Computed values

With PBEsol, we obtain for ZrHfGe4Si2O16 (space group C2/m, no. 12) an enthalpy of formation of -2.40 eV per atom.

With SevenNet-0 (machine-learned potential), we obtain for AlScYN3 (space group P3m1, no. 156) an enthalpy of formation of -1.50 eV per atom.